Simulation summary

Calculations on holes in LiGaMo2O8 in P-1 with HSE06 + spin-orbit coupling (remark: The holes are so heavy that they may hop rather than move in bands, which the calculation assumes) yield a Seebeck coefficient at 900 K (doping 1e+18 per cm³) of 877 μV/K, a Seebeck coefficient at 900 K (doping 1e+19 per cm³) of 679 μV/K, a Seebeck coefficient at 900 K (doping 1e+20 per cm³) of 480 μV/K and a Seebeck coefficient at 900 K (doping 1e+21 per cm³) of 284 μV/K. Calculations on electrons in ErBi2O4Cl in P4/mmm with DFT-HSE06 yield a Seebeck coefficient at 900 K (doping 1e+18 per cm³) of -479 μV/K, a Seebeck coefficient at 900 K (doping 1e+19 per cm³) of -284 μV/K and a Seebeck coefficient at 900 K (doping 1e+20 per cm³) of -116 μV/K. With HSE06 + spin-orbit coupling, we obtain for n-type conduction in monoclinic Cu2HgSiTe2S2 in C2 a Seebeck coefficient at 900 K (doping 1e+18 per cm³) of -480 μV/K, a Seebeck coefficient at 900 K (doping 1e+19 per cm³) of -299 μV/K and a Seebeck coefficient at 900 K (doping 1e+20 per cm³) of -163 μV/K. Calculations on positive charge carriers (holes) in tetragonal ordered Sn0.25Ge0.25Si0.5 in I-42d with HSE06 + spin-orbit coupling yield a Seebeck coefficient at 900 K (doping 1e+18 per cm³) of 560 μV/K, a Seebeck coefficient at 900 K (doping 1e+19 per cm³) of 404 μV/K, a Seebeck coefficient at 900 K (doping 1e+20 per cm³) of 221 μV/K and a Seebeck coefficient at 900 K (doping 1e+21 per cm³) of 89 μV/K. Calculations on n-type conduction in triclinic CdAlCl4 in P-1 with r2SCAN + spin-orbit coupling yield a Seebeck coefficient at 900 K (doping 1e+18 per cm³) of -620 μV/K, a Seebeck coefficient at 900 K (doping 1e+19 per cm³) of -423 μV/K, a Seebeck coefficient at 900 K (doping 1e+20 per cm³) of -230 μV/K and a Seebeck coefficient at 900 K (doping 1e+21 per cm³) of -63 μV/K. With r2SCAN + spin-orbit coupling, we obtain for n-type conduction in cubic Ag3AsO4 in P-43n (remark: The undoped crystal's own electrons and holes change the coefficient by 10 μV/K or more up to 10¹⁹ per cm³ at 300 K, up to 10¹⁹ at 600 K and up to 10²⁰ at 900 K, and the second set's often at heavier doping and lower temperature too. Those values hang on the gap, and on giving electrons and holes the same relaxation time. r2SCAN usually makes a gap too narrow. HSE06 gives these bands a gap of 1.23 eV) a Seebeck coefficient at 900 K (doping 1e+18 per cm³) of -88 μV/K, a Seebeck coefficient at 900 K (doping 1e+19 per cm³) of -91 μV/K and a Seebeck coefficient at 900 K (doping 1e+20 per cm³) of -96 μV/K. With r2SCAN + spin-orbit coupling, we obtain for positive charge carriers (holes) in triclinic C6H12O14P2Zn in P-1 (remark: The holes are so heavy that they may hop rather than move in bands, which the calculation assumes) a Seebeck coefficient at 900 K (doping 1e+18 per cm³) of 796 μV/K, a Seebeck coefficient at 900 K (doping 1e+19 per cm³) of 598 μV/K, a Seebeck coefficient at 900 K (doping 1e+20 per cm³) of 399 μV/K and a Seebeck coefficient at 900 K (doping 1e+21 per cm³) of 196 μV/K. With r2SCAN + spin-orbit coupling, we obtain for electrons in monoclinic SiP2O7 in P21/c a Seebeck coefficient at 900 K (doping 1e+18 per cm³) of -550 μV/K, a Seebeck coefficient at 900 K (doping 1e+19 per cm³) of -352 μV/K and a Seebeck coefficient at 900 K (doping 1e+20 per cm³) of -166 μV/K. With HSE06 + spin-orbit coupling, we obtain for n-type conduction in tetragonal Ba3Ga2O6 in I4/mmm a Seebeck coefficient at 900 K (doping 1e+18 per cm³) of -547 μV/K, a Seebeck coefficient at 900 K (doping 1e+19 per cm³) of -350 μV/K and a Seebeck coefficient at 900 K (doping 1e+20 per cm³) of -163 μV/K. Calculations on n-type conduction in monoclinic CaBiO3 in P21/c with r2SCAN + spin-orbit coupling (remark: The undoped crystal's own electrons and holes change the coefficient by 10 μV/K or more up to 10¹⁸ per cm³ at 900 K, and the second set's often at heavier doping and lower temperature too. Those values hang on the gap, and on giving electrons and holes the same relaxation time. r2SCAN usually makes a gap too narrow. HSE06 gives these bands a gap of 1.44 eV) yield a Seebeck coefficient at 900 K (doping 1e+18 per cm³) of -442 μV/K, a Seebeck coefficient at 900 K (doping 1e+19 per cm³) of -456 μV/K, a Seebeck coefficient at 900 K (doping 1e+20 per cm³) of -274 μV/K and a Seebeck coefficient at 900 K (doping 1e+21 per cm³) of -124 μV/K. Calculations on n-type conduction in tetragonal ordered AgGa0.5Al0.5Se2 in I-4 with r2SCAN + spin-orbit coupling yield a Seebeck coefficient at 900 K (doping 1e+18 per cm³) of -392 μV/K, a Seebeck coefficient at 900 K (doping 1e+19 per cm³) of -205 μV/K and a Seebeck coefficient at 900 K (doping 1e+20 per cm³) of -73 μV/K. With r2SCAN + spin-orbit coupling, we obtain for positive charge carriers (holes) in chalcopyrite ZnGeAs2 in I-42d (remark: The undoped crystal's own electrons and holes change the coefficient by 10 μV/K or more up to 10¹⁹ per cm³ at 900 K, and the second set's often at heavier doping and lower temperature too. Those values hang on the gap, and on giving electrons and holes the same relaxation time. r2SCAN usually makes a gap too narrow. HSE06 gives these bands a gap of 0.96 eV) a Seebeck coefficient at 900 K (doping 1e+18 per cm³) of 164 μV/K, a Seebeck coefficient at 900 K (doping 1e+19 per cm³) of 410 μV/K, a Seebeck coefficient at 900 K (doping 1e+20 per cm³) of 238 μV/K and a Seebeck coefficient at 900 K (doping 1e+21 per cm³) of 103 μV/K.